CPb3 (P3m1) by DFT-r2SCAN -> volume 27.0 Å³ per atom
ordered Zr0.5Ti0.5Si (Pmn2_1) by DFT-r2SCAN -> volume 16.2 Å³ per atom